When adsorbed SiF on Ir(100) is calculated with optB88-vdW//rev-vdW-DF2 (remark: the same calculation in rev-vdW-DF2 missed its lab check), the formation energy referenced to gas-phase HF, SiH4 and H2 is -4.06 eV.